DFT-r2SCAN gives PtRuYGe2 (space group I-4m2) a density of states at the Fermi level with spin-orbit coupling of 0.39 per eV per atom.

DFT-r2SCAN gives Ir4Sr2Ge3Sb (space group P-4m2) a density of states at the Fermi level with spin-orbit coupling of 0.43 per eV per atom.

DFT-r2SCAN gives Pd2Te (space group Pnma) a density of states at the Fermi level with spin-orbit coupling of 0.49 per eV per atom.

DFT-r2SCAN gives PtAl6Ge2 (space group P-62m) a density of states at the Fermi level with spin-orbit coupling of 0.31 per eV per atom.

DFT-r2SCAN predicts that HfZrTa2Ge2 (space group I4mm) has a density of states at the Fermi level with spin-orbit coupling of 0.40 per eV per atom.

DFT-r2SCAN gives Sn5Co2La4 (space group C2/m) a density of states at the Fermi level with spin-orbit coupling of 0.34 per eV per atom.

DFT-r2SCAN predicts that In3TlY4 (space group P4/mmm) has a density of states at the Fermi level with spin-orbit coupling of 0.54 per eV per atom.

DFT-r2SCAN predicts that Sc4MnPt5 (space group P4/mmm) has a density of states at the Fermi level with spin-orbit coupling of 0.49 per eV per atom and an atomisation energy per atom including spin-orbit effects of 5.66 eV atom⁻¹.

DFT-r2SCAN gives Pb3Pt3Eu2La (space group Amm2) a density of states at the Fermi level with spin-orbit coupling of 1.05 per eV per atom.

DFT-r2SCAN gives Zr2AlSn (space group P21/m) a density of states at the Fermi level with spin-orbit coupling of 0.46 per eV per atom.

DFT-r2SCAN gives AgIrMg2 (space group P4/mmm) a density of states at the Fermi level with spin-orbit coupling of 0.30 per eV per atom.

DFT-r2SCAN predicts that GaNbTa2 (space group P4/mmm) has a density of states at the Fermi level with spin-orbit coupling of 0.51 per eV per atom.